DFT results

We ran DFT (PBEsol) on randomly placed Cl atoms on Mo sites in Mo [Im-3m] (3.0 per 100 lattice sites) and found that its root mean square deviation (RMSD) of atomic positions from the lattice sites is 0.08 Å and its ε₁,max over all cells, relative to the perfect crystal at equal volume, ±2 points is 0.1 %.
When arsenic substituting for oxygen (As(O)) in monoclinic ZrO2 [P21/c, #14] (O site surrounded by 3 Zr atoms averaging 2.09 Å away, m_tot(q = +3) = 0 μB, m_tot(q = +2) = 1 μB, q = +3 not in its ground-state configuration) is calculated with DD-r2SCAN (remark: it has rearranged away from the named sites; one charge is never the lowest (negative U)), the ε(2+/3+) − E_v is 3.22 eV and the E_c − ε(2+/3+) is 2.79 eV.
We ran DFT (PBEsol) on the band of the symmetric N-H stretch of NH2 bonded to Si (one mode per cell) at the reacting site after the step Ru(dmbd)(CO)3 → Ru(dmbd)(CO)2* + CO (dmbd = 2,3-dimethylbutadiene) on β-Si3N4(0001) with surface densities of 6.0 nm⁻² for NH2 and 6.0 nm⁻² for NH (in-plane cell area of 1.5 nm²) (remark: such values missed their lab check in r2SCAN+rVV10; the product may have lower forms) and found that its harmonic vibrational frequency is 3391 cm⁻¹.
When an extra Ga atom in amorphous HfO2 (mean over cells' lowest sites) is calculated with r2SCAN+rVV10 on r2SCAN geometries (remark: not checked against measurements; a learned potential made the glass), the ε(+/3+) − E_v is 2.81 eV.
When Si on C's site next to Si on C's site in 4H-SiC [P63mc] (4H polytype, charge 0, Cs symmetry, local vibrational mode: the 2nd highest of 5, mainly a stretch of Si-Si, in a phonon gap) is calculated with PBEsol at r2SCAN's lattice (remark: its lab check passed, but had no case like this), the harmonic frequency is 659 cm⁻¹.
We ran HSE06 ΔSCF on r2SCAN+rVV10 geometries on a C atom (in C9H24N3Zr; bonded to 3 H and N; one of 3 alike) of the adsorbed product of the step O-H* + Zr(NEtMe)4 → O-Zr(NEtMe)3* + HNEtMe on a-Ta2O5 (4.7 OH/nm²) (surface coverage 0.79 nm⁻²) (remark: not checked against measurements; one small patch, and a learned potential made the glass; the surface is metastable, as it has a lower form; the product may have lower forms) and found that its ΔBE C 1s vs. isolated Zr(NEtMe)4 molecule (C bonded to 3 H and N, 4-atom average) is -0.56 eV.
We ran r2SCAN on HSE06 geometries on a titanium–magnesium defect pair (Ti(Al)–Mg(Al)) in wurtzite AlN [P63mc, #186] (net charge +1, electron spin 1/2, roughly Cs local symmetry) and found that its spin population summed over all Al atoms is -0.01 electrons, its spin population summed over all Mg atoms is 0.02 electrons, its spin population summed over all N atoms is 0.98 electrons and its spin population summed over all Ti atoms is 0.00 electrons.
We ran ωB97M-V//ωB97X-D3(BJ) on the gas-phase dissociation Sc(NMe2)3⁺ → Sc(NMe2)2⁺ + NMe2 (remark: not checked against measurements) and found that its reaction energy for dissociation at 0 K is 1.97 eV.
We ran DFT (PBEsol) on Pca2₁ HfO2 with La on 3.12% and V on 3.12% of the cation sites (stress-free cell, one SQS of composition Hf30LaVO64, uniform +P to -P reversal, polar ↔ spacer layers) (remark: not checked against measurements) and found that its total energy change on polarization reversal with the dopant configuration frozen is -1.3 meV per formula unit and its switched charge density along c divided by two (P_s) is 49.5 μC/cm2.
When the band of the antisymmetric Si-O stretch of O bonded to La and two Si (one mode per cell) at the reacting site after the step La-O-H* + Hf(NMe2)4 → La-O-Hf(NMe2)3* + HNMe2 (earlier: LaCp3 binds at O-H and loses Cp as CpH, then H2O replaces the grafted group's Cp with OH, releasing CpH (twice)) on α-cristobalite SiO2(101) surface with 4.9 single silanol groups per nm² (in-plane cell area of 1.6 nm²) is calculated with DFT (PBEsol) (remark: not checked against measurements; another conformer than in r2SCAN+rVV10; other bonds also changed, which the equation doesn't show; the product may have lower forms; rough, from few k-points), the in-plane IR intensity per cell (x + y) is 300 km/mol.
We ran RPBE on rescaled r2SCAN geometries on a freestanding 3.1 nm thick membrane with (110) surface orientation, made of PtAl [P213, #198] (54 atomic layers, Al termination top and bottom, bulk-truncated d_12 = 0.65 Å to the mixed Al/Pt layer, 300 K, I ∥ [1-10]) (remark: not checked against measurements) and found that its ballistic conductance per unit width is 11.3 G₀/nm, its ballistic conductance per unit cross-sectional area is 0.278 ×10¹⁵ S/m², its ballistic conductance per area normalized to the bulk value is 1.23 and its σ/σ_bulk in the constant relaxation time approximation with τ = τ_bulk is 0.986.
When the aqueous cleavage of the Ge-O bond of Ge(OH)3-OSiH3 (a cluster model of SiGe's oxide) by H3PO4 (1 further explicit water, etchant at 1 mol/L, associative path) is calculated with ωB97M-V/SMD//B3LYP-D4 (remark: this method missed its lab check), the gas-phase electronic contribution to ΔG‡ at 25 °C is -74.4 kJ mol⁻¹, the implicit solvation term in ΔG‡ (25 °C) is 48.2 kJ mol⁻¹, the ZPE part of the Gibbs barrier (25 °C) is 4.9 kJ mol⁻¹, the thermal enthalpy term ΔH‡_therm of the Gibbs energy of activation at 25 °C is -6.3 kJ mol⁻¹ and the entropic contribution (−TΔS‡) to the Gibbs free energy of activation at 25 °C is 69.5 kJ mol⁻¹.
We ran rev-vdW-DF2 on the decomposition of adsorbed SiH3N(C(CH3)(NCH(CH3)2))(CH(CH3)2) to adsorbed SiH2N(C(CH3)(NCH(CH3)2))(CH(CH3)2) and an adsorbed hydrogen atom on the silicon-terminated (111) surface of NiSi2 (remark: this method missed its lab check; a lower, chelated state may have been missed) and found that its E_a from the adsorbed reactant is 0.74 eV.
We ran r2SCAN+rVV10 on a parallel MgCl2 (top)/PtSe2 (bottom) bilayer along the AbC AbC → AbC BcA sliding path (stacking listed bottom to top, anions in uppercase, layers strained to a common in-plane lattice constant) (remark: not checked against measurements) and found that its in-plane lattice constant is 3.661 Å, its biaxial strain ε applied to the PtSe2 layer is -0.70 %, its biaxial strain ε applied to the MgCl2 layer is 1.35 %, its change in the electrostatic potential discontinuity, top-side minus bottom-side vacuum is -60.9 mV, its 2D ferroelectric polarization (half the magnitude of the out-of-plane dipole change per area on switching) is 0.270 pC/m and its interlayer binding energy (in AbC BcA stacking) is 13.16 meV/Å².
When grain-boundary Mg in bcc W, S3 (112)[1-10] symmetric tilt boundary (Γ = 1/0.74 atoms/nm²) is calculated with r2SCAN meta-GGA (remark: only its sign was checked against measurements), the ΔW_sep per solute atom (Rice-Wang), solute at the most stable site of either fracture surface, negative for embrittlement is -2.06 eV and the ΔW_sep (solute at its lowest-energy fracture-surface site) is -0.45 J m⁻².
We ran r2SCAN ΔSCF on r2SCAN+rVV10 geometries on a C atom (in C6H16N2Zr; bonded to 2 H, N and C; one of 2 alike) of the adsorbed product of the step O-H* + O-Zr(NEtMe)3* → (O)2Zr(NEtMe)2* + HNEtMe (earlier: Zr(NEtMe)4 binds at O-H and loses NEtMe as HNEtMe) on hexagonal La2O3(0001) hydroxylated to 10.0 OH groups/nm² (surface coverage 0.83 nm⁻²) (remark: not checked against measurements; one of several forms of this termination; the surface is metastable, as it has a lower form; the product may have lower forms) and found that its initial-state part of the C 1s shift (relative to C bonded to 2 H, N and C in gaseous Zr(NEtMe)4) is -0.79 eV.
We ran HSE06 hybrid DFT on rhenium substituting for carbon (Re(C)) in Si2CN4 [Aea2, #41] and found that its nearest-neighbour Re–N distance, charge state 0 is 1.71 Å, its Re displacement from the ideal lattice site, charge state 0 is 1.22 Å, its nearest-neighbour Re–N distance, charge state -1 is 1.73 Å, its Re displacement from the ideal lattice site, charge state -1 is 1.17 Å, its nearest-neighbour Re–N distance, charge state -2 is 1.74 Å and its Re displacement from the ideal lattice site, charge state -2 is 1.21 Å.
When atomic I adsorbed on Co/Si-terminated CoSi(100) precovered with 1.9 (Cp) per nm² (in-plane cell area 1.56 nm²) is calculated with RPBE//rev-vdW-DF2 (remark: the same calculation in rev-vdW-DF2 missed its lab check on clean surfaces), the E_ads (negative if bound) is -2.23 eV.
We ran PBEsol on HSE06 geometries on an yttrium–silicon defect pair (Y(Hf)–Si(Hf)) in monoclinic HfO2 (q = 0, S = 1/2, approximately C1 symmetry) (remark: a lower, rearranged state exists) and found that its spin population summed over all Hf atoms is -0.01 electrons, its spin population summed over all O atoms is 1.01 electrons, its spin population summed over all Si atoms is 0.00 electrons and its spin population summed over all Y atoms is 0.01 electrons.
When the reaction O-H* + B(NMe2)3 → O-B(NMe2)2* + HNMe2 (first ligand exchange) on hydroxylated α-Al2O3 (0001) with a bridging OH density of 15.3 nm⁻² (in-plane supercell area of 1.37 nm²) is calculated with HSE06-D3(BJ)//r2SCAN+rVV10, the calculated energy gap of the unreacted thin slab including surface states is 5.65 eV, the E_HOMO (slab, vs. vacuum, before reaction) is -6.32 eV, the position of the initial slab's lowest empty electronic state relative to E_vac is -0.67 eV, the calculated thin-slab band gap including surface states at the transition state is 4.38 eV, the calculated post-reaction bandgap of the thin slab with surface states included and any volatile product desorbed is 4.90 eV and the E_HOMO (slab, vs. vacuum, after reaction, any gas product removed) is -5.69 eV.
We ran r2SCAN molecular dynamics on one impact of a neutral 25 eV Kr atom on F/Si(100) at a coverage of 13.5 atoms/nm² (starting from the clean p(2×2) buckled-dimer surface) (normal incidence, b(F) = 0.72 Å and b(Si) = 1.81 Å, with F 1.0 Å above and Si 0.2 Å below the top, T_s = 0 K) (remark: not checked against measurements; one trajectory, not a mean) and found that its off-normal exit angle of the reflected Kr projectile is 37 deg and its change in flight direction of the Kr projectile on reflection is 143 deg.
When a Zn atom (with a share of the trapped electrons; neighbours O at 1.95 and 1.97 Å; H at 1.61 Å; nearest metal In at 2.63 Å; 1.61 Å from the defect) at an O vacancy holding one H (charge -1; as H on metal; the missing O was bonded to 2 In and 2 Zn; nearest metals Zn at 1.8 Å, Zn at 2.0 Å, In at 2.1 Å, In at 2.6 Å and Zn at 3.8 Å) in a-InGaZnO4 is calculated with LAK ΔSCF on r2SCAN geometries (remark: not checked against measurements; a learned potential made the glass; it may ionize in a larger cell; metals trap two of the electrons, and in HSE06 such forms are almost never as stable as charge +1; without the cell's charged background, about 0.2 eV higher per unit of positive charge), the ΔBE(Zn 2p) relative to the Zn mean in the defect-free film is -0.05 eV.
When an O atom (neighbours Zn at 1.99 Å (which has 4 O), Zn at 2.01 Å (4 O), Zn at 2.01 Å (4 O), In at 2.08 Å (4 O); 2.63 Å from the defect) at an O vacancy (charge 0; the missing O was bonded to 2 In and 1 Zn; nearest metals In at 1.6 Å, Zn at 1.6 Å, In at 2.1 Å, Zn at 2.9 Å and Zn at 3.2 Å) in amorphous indium-zinc oxide (1:2 In:Zn) is calculated with LAK ΔSCF on r2SCAN geometries (remark: not checked against measurements; a learned potential made the glass), the ΔBE(O 1s) relative to the O mean in the defect-free film is -0.11 eV.
When the reaction COOH* → CO2* + H* on Rh(100) is calculated with harmonic transition-state theory on rev-vdW-DF2 (remark: this method missed its lab check on barriers), the lg(k_fwd/s⁻¹) at 200 °C is 4.5, the lg(k_fwd/s⁻¹) at 300 °C is 6.1, the lg(k_fwd/s⁻¹) at 400 °C is 7.3 and the log₁₀(k_−1/s⁻¹), reverse step, per site with θ = 1 for each reacting adsorbate, T = 300 °C is 5.6.